Calculations on Ca<sub>2</sub>Au<sub>4</sub>Ga<sub>3</sub>Sn (space group P-4m2) with r²SCAN yield a shear modulus of 18.4 GPa, a Young's modulus of 51.3 GPa, a Poisson's coefficient ν of 0.39, a crystallographic density D<sub>x</sub> of 9.36 g/cc, an incompressibility K of 76.3 GPa and a universal anisotropy index A^U of 0.77.
Calculations on MgPaBr<sub>6</sub> (space group C2/m) with r²SCAN+rVV10 shifted to the HSE06 gap yield a RI at 589 nm (along b) of 1.83, a refractive index at 49° from [001] at a wavelength of 589 nm of 1.88 and an index of refraction at 31° to the a-axis for a wavelength of 589 nm of 1.89.
With r²SCAN, we obtain for LaMg<sub>4</sub>Pt (space group Pmma) a cell volume per atom of 23.6 A^3/atom.
With r²SCAN, we obtain for Na<sub>2</sub>Tl<sub>7</sub> (space group P-31m) an average Bader volume of Na of 11.1 Å3 and an average Bader volume of Tl of 33.7 Å3.
With r²SCAN, we obtain for LaCu<sub>6</sub>Al<sub>6</sub> (space group Immm) a ρλ figure of merit along the worst transport axis of 18.5 ×10⁻¹⁶ Ω m².
Calculations on Ba<sub>2</sub>AuGa (space group P2<sub>1</sub>/m) with r²SCAN yield a R at λ = 450 nm of 42 %, a R at λ = 550 nm of 47 %, a R at λ = 633 nm of 51 % and a R at λ = 650 nm of 52 %.
With r²SCAN+rVV10, we obtain for Cs<sub>3</sub>BiO<sub>3</sub> (space group P2<sub>1</sub>3) an average net Bader charge per Cs atom of 0.81 e, an average net Bader charge per Bi atom of 1.46 e and an average net Bader charge per O atom of -1.29 e.
With r²SCAN, we obtain for ScTi<sub>2</sub>Mn<sub>9</sub> (space group R-3m) a N(E<sub>F</sub>) of 0.50 per eV per atom.